Within r²SCAN+rVV10, a surface Mo atom (bonded to 10 Mo, and to Ga of the adsorbate; 0.1 Å above the adsorbate-free surface's top heavy atom; one of 3 alike) beside reacted GaCl3 (split into Ga (on Mo) and 3 × Cl (on Mo)) on pristine Mo(110) (adsorption density 0.89 nm⁻²) (remark: other products may be lower) is found to have a minimum Mo–Mo bond length of 2.67 Å, a largest bonded Mo–Mo distance of 3.18 Å and a Mo(surface)-Ga(adsorbate) bond distance of 2.98 Å.